formula & space group & method & result \\
\hline
BaCu5In & I-4m2, No. 119 & r2SCAN meta-GGA & Ba 5p orbital occupancy per atom 6.0; barium 5p band centre (filled states only, Fermi level at zero) -13.20 eV; Cu 3d orbital occupancy per atom 9.8; copper 3d band centre (filled states only, Fermi level at zero) -2.86 eV; In 5s orbital occupancy per atom 1.4; indium 5s band centre (filled states only, Fermi level at zero) -6.04 eV \\
Gd3AsS5Cl2 & Cc & r2SCAN meta-GGA & Gd 5d orbital occupancy per atom 1.7; Gd 4f orbital occupancy per atom 7.1; occupied Gd 4f band center relative to the valence band maximum -4.37 eV; As 4s orbital occupancy per atom 1.7; occupied As 4s band center relative to the valence band maximum -10.28 eV; As 4p orbital occupancy per atom 2.7 \\
Sc2O2Te & P63/mmc, No. 194 & r2SCAN meta-GGA & Te 5p orbital occupancy per atom 4.6; tellurium 5p band centre (filled states only, Fermi level at zero) -3.41 eV \\
Ba3Lu2TcO9 & P-3m1, No. 164 & r2SCAN meta-GGA & Tc 4d orbital occupancy per atom 4.3; technetium 4d band centre (filled states only, Fermi level at zero) -5.53 eV; O 2p orbital occupancy per atom 5.0; oxygen 2p band centre (filled states only, Fermi level at zero) -3.10 eV \\
Ag2CdSnS4 & I-42m & r2SCAN+rVV10 & Sn 5p orbital occupancy per atom 2.0; S 3p orbital occupancy per atom 4.9; occupied S 3p band center relative to the valence band maximum -3.09 eV \\
BaHg2TcF8 & P-1, No. 2 & r2SCAN meta-GGA & Ba 5p orbital occupancy per atom 6.0; occupied Ba 5p band center relative to the valence band maximum -11.15 eV; Hg 5d orbital occupancy per atom 9.9; occupied Hg 5d band center relative to the valence band maximum -5.59 eV; Tc 4d orbital occupancy per atom 4.5; occupied Tc 4d band center relative to the valence band maximum -3.34 eV \\
Ta2Nb3Ru & Cmmm, No. 65 & r2SCAN meta-GGA & Ta 5d orbital occupancy per atom 4.0; tantalum 5d band centre (filled states only, Fermi level at zero) -1.80 eV; Nb 4d orbital occupancy per atom 4.2; niobium 4d band centre (filled states only, Fermi level at zero) -2.11 eV; Ru 4d orbital occupancy per atom 7.2; ruthenium 4d band centre (filled states only, Fermi level at zero) -2.81 eV \\
ScMg4Pt15 & P4/mmm & r2SCAN meta-GGA & Sc 3d orbital occupancy per atom 1.9; scandium 3d band centre (filled states only, Fermi level at zero) -3.10 eV; Pt 5d orbital occupancy per atom 9.0; platinum 5d band centre (filled states only, Fermi level at zero) -3.33 eV \\
RbLi(BH4)2 & Cmc21, No. 36 & r2SCAN meta-GGA & Rb 4p orbital occupancy per atom 6.0; occupied Rb 4p band center relative to the valence band maximum -8.25 eV; B 2p orbital occupancy per atom 2.9; occupied B 2p band center relative to the valence band maximum -0.78 eV; H 1s orbital occupancy per atom 1.0; occupied H 1s band center relative to the valence band maximum -2.01 eV \\
C6H8ClNO & P21/c, No. 14 & r2SCAN+rVV10 & N 2p orbital occupancy per atom 3.5; occupied N 2p band center relative to the valence band maximum -6.63 eV; Cl 3p orbital occupancy per atom 5.7; occupied Cl 3p band center relative to the valence band maximum -0.23 eV \\
CaFe2AsN & Cmcm, No. 63 & r2SCAN meta-GGA & Fe 3d orbital occupancy per atom 6.6; iron 3d band centre (filled states only, Fermi level at zero) -3.12 eV; As 4s orbital occupancy per atom 1.6; arsenic 4s band centre (filled states only, Fermi level at zero) -12.28 eV; As 4p orbital occupancy per atom 4.2; arsenic 4p band centre (filled states only, Fermi level at zero) -4.31 eV \\
LiTlPaCl6 & P-31c & r2SCAN+rVV10 & Tl 6s orbital occupancy per atom 2.0; occupied Tl 6s band center relative to the valence band maximum -4.85 eV; Tl 6p orbital occupancy per atom 0.7; Pa 6d orbital occupancy per atom 2.1; Pa 5f orbital occupancy per atom 1.8; occupied Pa 5f band center relative to the valence band maximum -1.57 eV \\